When cubic PtCoGe (#216) is calculated with r2SCAN+rVV10, the DOS near EF (about ±0.2 eV) is 0.484 states/eV per atom and the ⟨vF⟩ is 5.964 10⁵ m/s.